DFT results

## HfO₂ in the polar orthorhombic Pca2_1 structure with Al replacing 6.25% and Ti replacing 3.12% of the cations, charge-balanced by vacancies on 1.56% of the O sites, stress-free, single Hf₂₉Al₂TiO₆₃ special quasirandom structure, collective polarization reversal through the Pbcm intermediate with oxygen crossing the cation planes
r²SCAN+rVV10 results
volume per cation site (at the transition state): 31.95 Å³
theoretical band gap (at the transition state): 3.5 eV

## gaseous SiMeF, name: fluoro(methyl)silicon
binary-encounter-Bethe (BEB) theory on Hartree-Fock orbitals with an ωB97M-V threshold results
remark: not checked against measurements
peak total electron-impact ionization cross section: 6.97 Å²
electron energy at the peak of the ionization cross section: 74 eV

## hydroxylated α-Al2O3(0001), with 15.3 bridging OH per nm², reaction O-H* + WCl5 → O-WCl4* + HCl (first ligand exchange), 1.37 nm² cell
RPBE//r²SCAN+rVV10 results
remark: r2SCAN+rVV10 missed its lab check on barriers; the saddle covers only part of the step
activation barrier (from the adsorbed state): 0.13 eV
transition-state energy (relative to the separated reactants): -0.02 eV
overall barrier (largest rise from any state to a later one, desorption included): 0.20 eV

## H-terminated Si(111) (one H per surface Si atom), etch step (*Si)SiH(OH)2 + HCl(g) → *SiH + SiHCl(OH)2(g) (HCl breaking the last Si-Si back bond), supercell cross-section 1.15 nm²
transition-state theory on rev-vdW-DF2//r²SCAN+rVV10 results
remark: r2SCAN+rVV10 missed its lab check on barriers
log10 of the rate of crossing the barrier in s⁻¹ (from the gas at 1 Torr, per free site, 25 °C): -12.7
log10 of the rate of crossing the barrier in s⁻¹ (from the gas at 1 Torr, per free site, 250 °C): -6.4
log10 of the rate of crossing the barrier in s⁻¹ (from the gas at 1 Torr, per free site, 600 °C): -3.0
log10 of the rate constant of crossing the barrier in s⁻¹ (from the adsorbed state, 25 °C): -7.5
log10 of the rate constant of crossing the barrier in s⁻¹ (from the adsorbed state, 250 °C): 0.5
log10 of the rate constant of crossing the barrier in s⁻¹ (from the adsorbed state, 600 °C): 4.8

## W5Si3 (I4/mcm), r2SCAN structure
HSE06 + Boltzmann transport with a constant relaxation time results
remark: the same calculation in r2SCAN missed its lab check on Hall coefficients for a constant mean free path; a component's sign depends on the scattering that is assumed
ordinary weak-field Hall coefficient at 295 K (negative if electron-like) (field along a): -2.06 ×10⁻¹⁰ m³/C
ordinary weak-field Hall coefficient at 295 K (negative if electron-like) (field along c): 2.00 ×10⁻¹⁰ m³/C
ordinary weak-field Hall coefficient at 295 K (negative if electron-like) (averaged over directions): -0.708 ×10⁻¹⁰ m³/C

## gas-phase conversion of SiH₂Cl₂ to SiH₂ClOCH(CH₃)₂ via protonolysis by CH₃CH(CH₃)OH with release of HCl
PW6B95-D3(BJ)//ωB97X-D3(BJ) results
reaction enthalpy at 298 K: -15.4 kJ/mol

## V_O in amorphous In-Ga-Zn-O (In:Ga:Zn = 3:1:1 at. ratio), averaged over sites
HSE06 (relaxed in HSE06) results
remark: a learned potential made the glass; not checked against measurements; the RPA puts such levels lower in energy; leaves out sites that trap nothing, so probably too deep for the whole film; some of its traps are shallow in r2SCAN, and may ionise in a larger cell
transition level below conduction band (+2/0): -0.28 eV
transition level below conduction band (+2/0, after any downhill hop at each charge): -0.46 eV
transition level below conduction band (+2/0, with both charges kept at one site): -0.20 eV

## phosphosilicate glass with one P to eight Si (modelled as Si32P4O74), one CO molecule, at one cell's bottleneck, in a ring of 9 Si, 1 P and 10 O atoms, centred 2.22 Å from the nearest atom of the undisturbed glass, closest contact C to O 2.46 Å
transition-state theory on r²SCAN+rVV10 results
remark: not checked against measurements; the glass is a bond-switching model; uncertain by an order of magnitude or more; a real film may be far more permeable
log10 of the permeability in mol/(m s Pa) (that cell's, dilute gas, 25 °C): -31.4
log10 of the permeability in mol/(m s Pa) (that cell's, dilute gas, 200 °C): -25.5
log10 of the permeability in mol/(m s Pa) (that cell's, dilute gas, 400 °C): -22.5
log10 of the permeability in mol/(m s Pa) (that cell's, dilute gas, 900 °C): -19.3

## asymmetric 48.2° grain boundary (5 -7 1)/(-1 -1 1) (Σ15) in fluorite NiSi2
PBEsol + Landauer transport results
remark: the same calculation in r2SCAN missed its lab check on pure metals' clean boundaries; a form of nearly equal energy has another resistance
specific resistance: 3.18 fΩ m²
mean electron reflection probability (incident from the (5 -7 1) grain): 64.6 %
mean electron reflection probability (incident from the (-1 -1 1) grain): 66.4 %
Landauer conductance per area: 0.2056 ×10¹⁵ S/m²

## gaseous Al(CH3CH(CH2)CH3)3, 10 Pa in 100 Pa N₂
ωB97M(2)//PBE0-D3(BJ) results
remark: not checked against measurements
log10 of the equilibrium fraction of formula units that are monomers (100 °C): 0.0
log10 of the equilibrium fraction of formula units that are monomers (200 °C): 0.0
log10 of the equilibrium fraction of formula units that are monomers (300 °C): 0.0
log10 of the equilibrium fraction of formula units that are monomers (400 °C): 0.0

## amorphous 4:1:1 indium-gallium-zinc oxide, O vacancy holding one H (charge 0; with one electron trapped on metals)
DFT (r2SCAN) results
remark: not checked against measurements; a learned potential made the glass; such forms are almost never the stable ones; most sites may ionize in a larger cell; some sites aren't minima in HSE06; some sites ionize in HSE06
standard deviation of the whole ESR pattern from In, Ga and H hyperfine splittings (mean over 7 sites): 222.4 mT
standard deviation of the whole ESR pattern from In, Ga and H hyperfine splittings (lowest of 7 sites): 81.3 mT
standard deviation of the whole ESR pattern from In, Ga and H hyperfine splittings (highest of 7 sites): 473.9 mT
scatter (1σ) of the standard deviation of the whole ESR pattern from In, Ga and H hyperfine splittings (over 7 sites): 144.4 mT

## wurtzite Al0.83Sc0.17N with Lu on 12.5% of the cation sites, stress-free, one quasi-random Al34Sc8Lu6N48 cell
r²SCAN+rVV10 results
effective coordination number of Al: 4.0
mean bond length of Al: 1.908 Å
effective coordination number of Lu: 4.1
mean bond length of Lu: 2.152 Å
effective coordination number of Sc: 3.9
mean bond length of Sc: 2.078 Å